| Formula | Symmetry | System | Theory | Result |
|---|---|---|---|---|
| AlCu₄ | P2₁3 | +3% biaxial strain parallel to (001) | PBEsol+D3(BJ) | N(E) within ~0.4 eV of EF 0.286 states/eV per atom |
| CuFeS2 | I-4 | +4.5% uniaxial strain along [001] | OFR2 | total magnetic moment per atom 0.00 μ_B/atom |